First-principles data

compound & case & method & remark & result \\
\hline
clean Si(001)-2×1 with +1.5% in-plane biaxial strain & neutral Te atom on Si's site, A = 2.44 nm² per surface cell & r2SCAN+rVV10 & this method missed its lab check; its electronic state is in doubt; may include the trapping of the dopant's carrier & segregation energy from layer 9 to layer 3 (between dimer rows), negative if favorable -0.79 eV; ΔE(9→3) under a dimer row, negative when favorable -0.74 eV; segregation energy to the 4th atomic layer from the 9th, between the dimer rows (negative = energetically favored) -0.71 eV \\
clean Si(001)-2×1 covered by a two-atomic-layer Ge overlayer & neutral N atom on Si's site, A = 2.36 nm² per surface cell & rev-vdW-DF2//r2SCAN+rVV10 & r2SCAN+rVV10 missed its lab check; includes a rearrangement of the surface; the dopant has lost some of that site's bonds & segregation energy from layer 9 to layer 3 (between dimer rows), negative if favorable -0.12 eV \\